r2SCAN + spin-orbit coupling gives FeAsS (P21/c) a r2SCAN gap with the coupling of 0.81 eV. When it is measured, the band gap is 0.78 eV.